DFT results

r2SCAN meta-GGA gives the 10 O atoms (those within 4 Å of the defect) at an O vacancy (charge 0; the missing O was bonded to 1 In and 2 Ga; nearest metals Ga at 1.4 Å, Ga at 1.5 Å, In at 2.3 Å, In at 3.3 Å and In at 3.7 Å) in a-InGaZnO4 (cooling rate 270 K/ps) (remark: not checked against measurements; a learned potential made the glass; includes a lasting rearrangement of the glass) a mean initial-state O 1s binding-energy shift (relative to the same atoms without the defect) of 0.21 eV.